## geikielite (MgO₃Ti) (#148), (112̄0) facet, 7.6 Å slab
rigid-ion Morse (force field) results
surface energy per unit area: 1.75 J/m²

## orthorhombic AlAs₃Sc₂ (#71), (001) facet, 17.2 Å slab
GGA-PBE results
surface energy per unit area: 1.09 J/m²

## Pd2AuSn2 (P3m1), (11-20) surface, 4.4 Å film
GGA-PBEsol results
surface energy per unit area: 0.90 J/m²

## orthorhombic Ag₃BrCl₂ (#71), (100) facet, 6.0 Å slab
GGA-PBE results
surface energy per unit area: 0.29 J/m²

## monoclinic Si₄TiZr (#12), (001) facet, 21.7 Å slab
r²SCAN results
surface energy per unit area: 1.52 J/m²

## rutile O₂Sn (#136), (001) facet, 8.0 Å slab
MACE-MPA-0 (machine-learned potential) results
surface energy per unit area: 1.91 J/m²

## ZrO2 (Pnma), (001) surface, 19.4 Å film
GGA-PBEsol results
surface energy per unit area: 0.82 J/m²
experimental value: ZrO2 (monoclinic, P21/c): mean surface energy = 1.9 J/m² (surface enthalpy, derived from experimental data)

## hexagonal MoN₂V (#187), (112̄0) facet, 4.2 Å slab
PET-MAD-S 1.6 (machine-learned potential) results
surface energy per unit area: 3.03 J/m²

## hexagonal PW (#187), (112̄0) facet, 9.6 Å slab
PET-MAD-S 1.6 (machine-learned potential) results
surface energy per unit area: 2.40 J/m²

## orthorhombic C₃HfTa₂ (#63), (001) facet, 9.0 Å slab
rev-vdW-DF2 results
remark: doubtful: it includes the strain energy of another functional's geometry
surface energy per unit area: 1.92 J/m²

## orthorhombic IrO₅W (#38), (110) facet, 6.8 Å slab
r²SCAN results
remark: doubtful: it includes the strain energy of another functional's geometry
surface energy per unit area: 1.23 J/m²

## orthorhombic SiWZr (#46), (010) facet, 9.4 Å slab
PW91 results
remark: doubtful: it includes the strain energy of another functional's geometry
surface energy per unit area: 2.73 J/m²

## chalcopyrite CuGaSe₂, (110) facet, 8.0 Å slab
r²SCAN results
remark: doubtful: it includes the strain energy of another functional's geometry
surface energy per unit area: 0.43 J/m²

## orthorhombic PdPtSi₂ (#26), (010) facet, 12.1 Å slab
MACE-MPA-0 (machine-learned potential) results
surface energy per unit area: 1.75 J/m²

## orthorhombic MoW₃ (#65), (010) facet, 8.9 Å slab
GGA-PBEsol results
remark: doubtful: it includes the strain energy of another functional's geometry
surface energy per unit area: 3.43 J/m²

## orthorhombic In₂N₃Y (#71), (010) facet, 9.7 Å slab
MACE-MPA-0 (machine-learned potential) results
surface energy per unit area: 0.79 J/m²

## zinc-blende InSb (F-43m), (110) surface, 13.8 Å film
GGA-PBE results
remark: doubtful: it includes the strain energy of another functional's geometry
surface energy per unit area: 0.35 J/m²

## orthorhombic NbO₄W (#65), (100) facet, 7.0 Å slab
GGA-PBE results
surface energy per unit area: 1.26 J/m²

## cubic AlN (#216), (110) facet, 4.7 Å slab
DFT-LDA results
surface energy per unit area: 2.71 J/m²

## RuNiSi2 (P21), (100) surface, 9.1 Å film
GGA-PBEsol results
surface energy per unit area: 2.81 J/m²

## cubic NiP₂ (#205), (001) facet, 13.5 Å slab
r²SCAN results
remark: doubtful: it includes the strain energy of another functional's geometry
surface energy per unit area: 1.21 J/m²

## M'-type O₄TaY, (010) facet, 5.5 Å slab
GGA-PBE results
surface energy per unit area: 0.52 J/m²

## HfZrN2 (C2/m), (010) surface, 6.4 Å film
GGA-PBE results
remark: doubtful: it includes the strain energy of another functional's geometry
surface energy per unit area: 2.76 J/m²

## příbramite (CuSbSe₂) (#62), (010) facet, 10.1 Å slab
PET-MAD-S 1.6 (machine-learned potential) results
surface energy per unit area: 0.29 J/m²

## IrPtSi2 (P21/m), (001) surface, 18.3 Å film
GGA-PBE results
surface energy per unit area: 1.84 J/m²

## orthorhombic Cd₄HgTe₅ (#44), (100) facet, 9.4 Å slab
GGA-PBE results
surface energy per unit area: 0.18 J/m²

## monoclinic AuGaO₃ (#9), (010) facet, 6.3 Å slab
GGA-PBEsol results
surface energy per unit area: 0.63 J/m²

## GeSiO4 (Pmn21), (100) surface, 8.3 Å film
SevenNet-l3i5+D3(BJ) (machine-learned potential) results
surface energy per unit area: 2.33 J/m²

## cubic H₂Ti, (110) facet, 9.3 Å slab
PET-OMAD-S (machine-learned potential) results
surface energy per unit area: 1.76 J/m²

## orthorhombic CoPW (#62), (001) facet, 13.4 Å slab
r²SCAN results
surface energy per unit area: 2.57 J/m²

## ThCr2Si2-type As₂BaPd₂, (100) facet, 4.5 Å slab
PET-OMat-S (machine-learned potential) results
surface energy per unit area: 0.48 J/m²

## chalcopyrite AgGaS₂, (110) facet, 6.1 Å slab
vdW-DF results
remark: doubtful: it includes the strain energy of another functional's geometry
surface energy per unit area: 0.48 J/m²